At the HSE06+D3(BJ) level, In2 O4 Sr3 Te2 (R-3m) (under 4.5 GPa) (remark: doubtful: it relaxed to a cell whose proportions differ from the given one's by over 8%) shows a theoretical band gap of 0.00 eV.

At the DFT (PBEsol) level, Hg2 Mg1 S1 Te2 (I-4m2) shows a shear modulus (Hill average) of 12.25 GPa, a Young's modulus (Hill average) of 33.64 GPa, an elastic constant C11 of 68.93 GPa, an elastic constant C12 of 26.15 GPa and an elastic constant C13 of 38.51 GPa.